Simulation summary

* rhombohedral Hg2Zn3S3Se2 (R3m), bromine replacing selenium (Br_{Se}) (site 1 of 2), sublattice concentration 1/8: HSE06 computed largest gap near E_F 0.468 eV, computed energy separation between the highest filled and lowest empty states 0.000 eV
* CrCo2 (Cmcm), (010) surface, 19.1 Å film: PBEsol net spin moment 0.21 Bohr magnetons per atom
* trigonal BaAlAs2O8 (P-3m1): PBEsol bulk elastic modulus 73 GPa
* tetragonal silicon diselenide (P-4m2), isolated sheet, thickness of 3 layers: r2SCAN+D3(BJ) hole effective mass (harmonic mean over directions) 0.518 m₀
* orthorhombic Ga5N2P3 (Imm2): PBEsol formation enthalpy -0.31 eV atom⁻¹
* Zr4NbCN4 (Cm), neutral C interstitial, 30-atom cell: PBEsol N(E) within ~0.4 eV of E_F 0.333 states/eV per atom
* trigonal Al3B3P4As2 (P3m1), neutral arsenic monovacancy (V_{As}) (4-fold site), 48-atom supercell: r²SCAN total spin magnetic moment of the cell 1 μB, largest local spin magnetic moment μ_spin 0.350 μB
* orthorhombic MgTi4N5(010) surface (Immm), 4.2-Å-thick slab: PBEsol vacuum work function 2.77 eV
* orthorhombic BaYF5 (Immm): r²SCAN mean atomic volume 21.6 A^3/atom
* tetragonal ZrCo4Ge6(100) surface (I-42m), 9.2-Å-thick slab: HSE06 (remark: doubtful: it includes the strain energy of another functional's geometry) surface energy per unit area 1.76 J/m^2
* cubic Cu6InO8 (Fm-3m): HSE06 bulk elastic modulus 147 GPa
* FePd2O6, platinum replacing palladium (Pt_{Pd}) in a sheet, sublattice concentration 1/8: HISS (remark: doubtful: the result may owe much to the strain of another method's geometry) total spin magnetic moment of the cell 10 μB, largest local spin magnetic moment μ_spin 3.539 μB
* tetragonal CoNi2Ga3 (P4/mmm): PBEsol lowest Γ-point phonon frequency excluding acoustic modes (imaginary reported as negative) 107.7 cm⁻¹
* Ir4P5N3 (P1): HSE06 mean nearest-neighbor distance d_NN(P) 1.838 Å
* tetragonal PdIn4(001) surface (P4/nbm), 17.4-Å-thick slab: EV93 vacuum work function 3.18 eV
* TaPt2SSe5 (Cm): r2SCAN+rVV10 N(E) within ~0.4 eV of E_F 0.432 states/eV per atom